First-principles data

FeCo3B4 [Pm], (012) surface
functional: BEEF-vdW, on RPBE's structures
adsorption energy of O by BEEF-vdW: -0.75 eV

Bi2NiMnO6 [P21/c]
functional: r²SCAN
shear modulus: 67 GPa
Young's modulus: 176 GPa

Ba2ZnAs2 [Ibam, No. 72]
functional: r²SCAN
net moment: 0.00 μB per atom

Pd5Se2 [C2/c, No. 15], (310) surface plane, slab: large
functional: BEEF-vdW, on RPBE's structures
adsorption energy of OOH by BEEF-vdW: 4.133 eV

SrSm2Se4 [I-42d, No. 122], (100) surface plane
functional: r²SCAN+rVV10
surface energy: 0.80 J/m²

Cd4TeSe3 [I-42m, No. 121], (102) surface plane
functional: r²SCAN
remark: on (102), next to Cd and Se
barrier to splitting gaseous H2 in r2SCAN: 1.332 eV
barrier to splitting adsorbed H2 in r2SCAN: 1.38 eV
transition-state energy for splitting H2 in r2SCAN: 1.33 eV
energy of H2's fragments side by side in r2SCAN: 1.16 eV

CuZn2GaTe4 [I-42m, No. 121]
functional: DD-r²SCANH with spin-orbit coupling
excess of the least direct gap over the band gap by DD-r2SCANH: 0.03 eV

Ti6ON [P-31c, No. 163], (10-11) surface plane
functional: r²SCAN
surface energy: 2.43 J/m²

LaFeB [P4/nmm]
functional: r²SCAN
bulk modulus: 63 GPa

Pd4Ge [P-1, No. 2], chlorine interstitial
functional: r²SCAN
remark: with one Pd atom pushed out of its site
volume that one added Cl atom takes up: 27.3 Å³

AgScP2Se6 [P-31c, No. 163]
functional: r²SCAN+D4
volume: 24.5 Å³ per atom

SrN2 [I4/mmm]
functional: r²SCAN+rVV10
net moment: 0.00 μB per atom

Lu5Si3 [P63/mcm]
functional: r²SCAN
energy of formation: -0.76 eV per atom

Ti53AlC27N27 [P1]
functional: r²SCAN
density: 5.14 g/cm³
energy above competing phases: 21 meV/atom
cohesive energy: 6.91 eV/atom
states at Fermi level: 0.31 per eV per atom

La3Pd2Cu3 [P-62m, No. 189]
functional: r²SCAN+rVV10
bulk modulus: 75 GPa

Sc8As4S3 [C2/m, No. 12]
functional: r²SCAN
net moment: 0.00 μB per atom

Y3O4Br [Cmcm, No. 63]
functional: HSE06
energy of formation: -3.49 eV per atom

W2AlC [P63/mmc, No. 194]
functional: r²SCAN
net moment: 0.00 μB per atom

Hf3C2N [P-3m1], (10-13) surface
functional: PBEsol
work function: 3.55 eV

RbSmSe2 [R-3m, No. 166]
functional: r²SCAN+rVV10
energy of formation: -2.04 eV per atom

Hf8C2O [C2/m, No. 12], (100) surface plane
functional: r²SCAN
work function: 3.66 eV

CuHg2AlS4 [I-4, No. 82], neutral missing sulfur atom
functional: HSE06
change of the net moment by a vacancy: 0.00 μB

L12 TaIr3 [Pm-3m], (111) surface
functional: r²SCAN
remark: on (111), next to Ir and Ta
energy of CH4's fragments side by side in r2SCAN: -0.44 eV

Hf2NbAl [Cmcm, No. 63]
functional: r²SCAN
mean energy of a set of vacancies: 2.01 eV